Calculated properties

We ran GGA-PBEsol on Ga2AlPAs2 in P3m1, #156 (+1.5% biaxial strain in the (11-20) plane) and found that its mean atomic volume is 22.3 A^3/atom.

When Sc3Y2N5 in R-3m is calculated with GGA-PBEsol, the mean atomic volume is 12.4 A^3/atom.

We ran GGA-PBE on half-Heusler ScPdSb and found that its mean atomic volume is 21.6 A^3/atom.

We ran WC on ordered NaTa0.5Nb0.5Se3 in Fm-3m, #225 (at 4 GPa) and found that its mean atomic volume is 24.6 A^3/atom.